DFT results

interstitial H near the interface of SiO2 on 4H-SiC(11-20), 1.5 Å into the 4H-SiC from interface 1, bonded to 1 C + 1 Si at charge +1, bonded to 2 Si at charge -1
functional: HSE06 hybrid DFT
remark: one site in one model; this method missed its lab check
E(+1/-1) − EV in terms of the 4H-SiC valence band edge: 1.96 eV
EC − ε(+1/-1) of 4H-SiC: 1.18 eV
E(+1/-1) − EV, with EV of amorphous SiO₂: 4.36 eV
energy from the +1/-1 transition level up to the amorphous SiO₂ CBM: 3.11 eV